{"formula": "CdTe", "sg": "No. 216", "case": "interstitial sodium at a coherent (111) twin boundary, a rotation twin, charge +1", "xc": "r2SCAN", "remark": "not checked against measurements", "segregation energy (on the lowest site in the fault, negative if bound, from the side of the polar fault on which the guest's energy is lower) [eV]": -0.155}
{"formula": "AlIr", "sg": "No. 221", "case": "titanium on an aluminum site at an antiphase domain boundary lying on (110), with a shift of 1/2[1-11], after sliding sideways from the ideal structure", "xc": "PBEsol on r²SCAN geometries", "remark": "not checked against measurements", "segregation energy (on the site nearest the fault plane, negative if bound) [eV]": -0.313}
{"formula": "single Pt-for-Co substitution 0.1 Å under the mixed Co–Si termination of CoSi(100)", "xc": "RPBE on rescaled rev-vdW-DF2 geometries", "remark": "the same calculation in rev-vdW-DF2 missed its lab check on pure metals", "segregation energy (from the like site 4.3 Å deep, negative if this site is favored) [eV]": -1.31}
{"formula": "Mo", "sg": "Im-3m", "case": "W on Mo's site at the coherent twin boundary on (112)", "xc": "PBEsol on r²SCAN geometries", "remark": "not checked against measurements", "segregation energy (on the site nearest the fault plane, negative if bound) [eV]": 0.007}
{"formula": "Ru", "sg": "No. 225", "case": "Te solute atom at an Ru lattice site, coherent TB on (111),", "xc": "PBEsol on r²SCAN geometries", "remark": "not checked against measurements; the reference site may not be converged", "segregation energy (on the site nearest the fault plane, negative if bound) [eV]": 0.411, "segregation energy (on the lowest site near the fault, negative if bound) [eV]": 0.002}
{"formula": "substitutional O on one Si site 4.5 Å below the Si-terminated CoSi₂(111) surface", "case": "O relaxes off the site", "xc": "r²SCAN+rVV10 on rescaled rev-vdW-DF2 geometries", "remark": "the same calculation in rev-vdW-DF2 missed its lab check on pure metals; the thin clean slab is slightly more stable with its upper planes slid; in this small cell a structure with slid planes lies lower; reference state: in this small cell a structure with slid planes lies lower", "segregation energy (from the like site 6.1 Å deep, negative if this site is favored) [eV]": -0.02}
{"formula": "Nb", "sg": "No. 229", "case": "Al solute atom at an Nb lattice site, coherent TB on (112),, after sliding sideways from the ideal structure", "xc": "RPBE on r²SCAN geometries", "remark": "not checked against measurements; the reference site may not be converged", "segregation energy (on the site nearest the fault plane, negative if bound) [eV]": -0.097}
{"formula": "AlRu", "sg": "No. 221", "case": "titanium on an aluminum site at an antiphase domain boundary lying on (112), with a shift of 1/2[11-1], after sliding sideways from the ideal structure", "xc": "r2SCAN", "remark": "not checked against measurements", "segregation energy (on the site nearest the fault plane, negative if bound) [eV]": 0.032}
{"formula": "CSi", "sg": "No. 216", "case": "Si-site C at the (111) ISF, charge 0", "xc": "HSE06 on r²SCAN geometries (VASP)", "remark": "not checked against measurements", "segregation energy (on the site nearest the fault plane, negative if bound) [eV]": 0.015, "segregation energy (on the lowest site near the fault, negative if bound) [eV]": -0.015}
{"formula": "Ge", "sg": "Fd-3m", "case": "Al on Ge's site at the intrinsic stacking fault on (111), charge -1", "xc": "HSE06 on r²SCAN geometries (VASP)", "remark": "not checked against measurements", "segregation energy (on the site nearest the fault plane, negative if bound) [eV]": 0.001, "segregation energy (on the lowest site near the fault, negative if bound) [eV]": -0.005}
{"formula": "N substituting for one Ir atom at a depth of 0.8 Å in Si-terminated IrSi(011)", "case": "axes b < a < c, N relaxes off the site", "xc": "r²SCAN+rVV10 on rescaled rev-vdW-DF2 geometries", "remark": "the same calculation in rev-vdW-DF2 missed its lab check on pure metals; run without spin, though it may be magnetic; reference state: a whole plane shifted sideways, so it may depend on the slab's size", "segregation energy (from the like site 3.5 Å deep, negative if this site is favored) [eV]": -0.06}
{"formula": "sulfur substituting for a single silicon atom 3.1 Å beneath the nickel-terminated (100) surface of delta-Ni₂Si", "case": "axes b < a < c", "xc": "RPBE on rescaled rev-vdW-DF2 geometries", "remark": "the same calculation in rev-vdW-DF2 missed its lab check on pure metals", "segregation energy (from the like site 3.5 Å deep, negative if this site is favored) [eV]": -0.07}
{"formula": "Os", "sg": "P63/mmc", "case": "Ti on Os's site at the I2 stacking fault on (0001)", "xc": "PBEsol on r²SCAN geometries", "remark": "not checked against measurements", "segregation energy (on the site nearest the fault plane, negative if bound) [eV]": -0.270}
{"formula": "Si", "sg": "Fd-3m", "case": "interstitial Ar at the coherent twin boundary on (111), charge 0", "xc": "HSE06 on r²SCAN geometries (VASP)", "remark": "not checked against measurements", "segregation energy (on the lowest site in the fault, negative if bound) [eV]": -1.693}
{"formula": "Au", "sg": "Fm-3m", "case": "Y on Au's site at the top of the slip by 1/6[11-2] on (111)", "xc": "r2SCAN", "remark": "not checked against measurements", "segregation energy (on the site nearest the fault plane, negative if bound) [eV]": -0.084, "change in the fault energy per 1% of sites (estimated for a dilute random solution) [mJ/m²]": -1.3}
{"formula": "GaAs", "sg": "F-43m", "case": "Se on As's site at the intrinsic stacking fault on (111), charge +1", "xc": "r²SCAN (VASP)", "remark": "not checked against measurements; uncertain by about 0.005 eV from the potential step across the fault", "segregation energy (on the site nearest the fault plane, negative if bound, from the side of the polar fault on which the guest's energy is lower) [eV]": -0.026}
{"formula": "Al", "sg": "No. 225", "case": "substitutional Pt on the Al site at the maximum of the generalized stacking fault energy (GSFE) curve for 1/6[112̄] slip on the (111) plane", "xc": "r2SCAN", "remark": "not checked against measurements", "segregation energy (on the site nearest the fault plane, negative if bound) [eV]": -0.022, "segregation energy (on the lowest site near the fault, negative if bound) [eV]": -0.048, "change in the fault energy per 1% of sites (estimated for a dilute random solution) [mJ/m²]": 0.1}
{"formula": "B in place of one Cu atom 2.5 Å below the Cu(110) surface", "xc": "r²SCAN+rVV10 on rescaled rev-vdW-DF2 geometries", "remark": "the same calculation in rev-vdW-DF2 missed its lab check on pure metals; reference state: a whole plane shifted sideways, so it may depend on the slab's size", "segregation energy (from the like site 3.7 Å deep, negative if this site is favored) [eV]": -0.11}
{"formula": "InN", "sg": "No. 186", "case": "In-site Zn at an IDB* on the (101̄0) plane, charge -1", "xc": "HSE06 on r²SCAN geometries", "remark": "not checked against measurements", "segregation energy (on the site nearest the fault plane, negative if bound) [eV]": -0.069}
{"formula": "C substituting for one Ti atom in the first layer of the Ti(0001) surface", "case": "C relaxes off the site", "xc": "BEEF-vdW on rescaled rev-vdW-DF2 geometries", "remark": "the same calculation in rev-vdW-DF2 missed its lab check on pure metals; magnetic, but relaxed without spin; a whole plane shifted sideways, so it may depend on the slab's size; reference state: metastable, as a structure with a displaced host atom lies over 1 eV lower", "segregation energy (from the like site 4.5 Å deep, negative if this site is favored) [eV]": -1.36}
{"formula": "Al₃Sc", "sg": "No. 221", "case": "hafnium on a scandium site at an antiphase domain boundary lying on (111), with a shift of 1/2[1-10]", "xc": "r2SCAN", "remark": "not checked against measurements", "segregation energy (on the site nearest the fault plane, negative if bound) [eV]": -0.152, "change in the fault energy per 1% of sites (estimated for a dilute random solution) [mJ/m²]": -2.0}
{"formula": "GaP", "sg": "No. 216", "case": "P-site Se at the (111) ISF, charge +1", "xc": "PBEsol on rescaled r²SCAN geometries (VASP)", "remark": "not checked against measurements; uncertain by about 0.005 eV from the potential step across the fault", "segregation energy (on the site nearest the fault plane, negative if bound, from the side of the polar fault on which the guest's energy is lower) [eV]": -0.021}
{"formula": "GaN", "sg": "No. 186", "case": "tin at a substitutional gallium site at the extrinsic stacking fault on the (0001) plane, charge +1", "xc": "PBEsol on r²SCAN geometries", "remark": "not checked against measurements", "segregation energy (on the site nearest the fault plane, negative if bound, from the side of the polar fault on which the guest's energy is lower) [eV]": 0.117, "segregation energy (on the lowest site near the fault, negative if bound, from the side of the polar fault on which the guest's energy is lower) [eV]": 0.024}
{"formula": "TiN", "sg": "Fm-3m", "case": "C on N's site at the top of the slip by 1/2[1-10] on (110)", "xc": "r2SCAN", "remark": "not checked against measurements", "segregation energy (on the site nearest the fault plane, negative if bound) [eV]": 0.454, "segregation energy (on the lowest site near the fault, negative if bound) [eV]": -0.086}
{"formula": "Ir", "sg": "No. 225", "case": "Ir-site W at the (111) ISF", "xc": "PBEsol on r²SCAN geometries", "remark": "not checked against measurements", "segregation energy (on the site nearest the fault plane, negative if bound) [eV]": -0.264}
{"formula": "AlNi", "sg": "No. 221", "case": "vanadium on a nickel site at an antiphase domain boundary lying on (110), with a shift of 1/2[1-11], after sliding sideways from the ideal structure", "xc": "PBEsol on r²SCAN geometries", "remark": "not checked against measurements; this method finds another magnetic state", "segregation energy (on the site nearest the fault plane, negative if bound) [eV]": -0.225}
{"formula": "Ta", "sg": "No. 229", "case": "substitutional Cr on the Ta site at the maximum of the generalized stacking fault energy (GSFE) curve for 1/2[11̄1] slip on the (110) plane", "xc": "RPBE on r²SCAN geometries", "remark": "not checked against measurements; this method finds another magnetic state", "segregation energy (on the site nearest the fault plane, negative if bound) [eV]": 0.006, "segregation energy (on the lowest site near the fault, negative if bound) [eV]": -0.013}
{"formula": "AlN", "sg": "No. 186", "case": "S substituting for N at the I2 intrinsic stacking fault on (0001), charge +1", "xc": "r2SCAN", "remark": "not checked against measurements", "segregation energy (on the site nearest the fault plane, negative if bound, from the side of the polar fault on which the guest's energy is lower) [eV]": -0.005, "segregation energy (on the lowest site near the fault, negative if bound, from the side of the polar fault on which the guest's energy is lower) [eV]": -0.027}
{"formula": "AsB", "sg": "No. 216", "case": "V_As at the coherent (111) twin interface, a rotation twin, charge +1", "xc": "r²SCAN (VASP)", "remark": "not checked against measurements; uncertain by about 0.005 eV from the potential step across the fault", "segregation energy (on the site nearest the fault plane, negative if bound, from the side of the polar fault on which the guest's energy is lower) [eV]": 0.077, "segregation energy (on the lowest site near the fault, negative if bound, from the side of the polar fault on which the guest's energy is lower) [eV]": 0.004}
{"formula": "W", "sg": "No. 229", "case": "Ni solute atom at an W lattice site, coherent TB on (112),", "xc": "r2SCAN", "remark": "not checked against measurements", "segregation energy (on the site nearest the fault plane, negative if bound) [eV]": -0.138, "segregation energy (on the lowest site near the fault, negative if bound) [eV]": -0.636}
{"formula": "SeZn", "sg": "No. 216", "case": "Mg solute atom at an Zn lattice site, coherent TB on (111),, a rotation twin, charge 0", "xc": "PBEsol on r²SCAN geometries", "remark": "not checked against measurements", "segregation energy (on the site nearest the fault plane, negative if bound) [eV]": -0.012, "segregation energy (on the lowest site near the fault, negative if bound) [eV]": -0.015}
{"formula": "Zr", "sg": "P63/mmc", "case": "Ge on Zr's site at the I2 stacking fault on (0001)", "xc": "r2SCAN", "remark": "not checked against measurements", "segregation energy (on the site nearest the fault plane, negative if bound) [eV]": -0.389}